Simulation summary

[r²SCAN] Sr3AuAl3Ge2 [P-62m]: maximum ρλ over the transport axes = 54.4 ×10⁻¹⁶ Ω m²
[r²SCAN] tetragonal NiPtTa4 [P4/mcc, No. 124]: maximum ρλ over the transport axes = 20.5 ×10⁻¹⁶ Ω m²
[r²SCAN] hexagonal Bi2Hf3ZnZr3 [P-62m, No. 189]: maximum ρλ over the transport axes = 78.4 ×10⁻¹⁶ Ω m²
[r²SCAN] trigonal Au8BiCa3 [P3m1, No. 156]: maximum ρλ over the transport axes = 30.3 ×10⁻¹⁶ Ω m²